First-principles data

According to r2SCAN+rVV10, the reaction Nb-O + CH3OH → Nb-OCH3 + H-O of one molecule with one Nb-O bond in a-Nb2O5 (molecular precursor state at one 135° Nb–O–Nb bridge selected for a low transition state, bond to be broken 2.05 Å, 6 O on the attacked Nb, 2 Nb on the leaving O) (remark: a learned potential made the glass) has a partial charge of the attacked niobium from Bader analysis of 2.88 e, a Bader effective charge of the departing O atom of -1.08 e, an atoms-in-molecules (AIM) net charge of the molecule's oxygen of -1.22 e and a net atomic charge of the transferred H from Bader analysis of 0.68 e.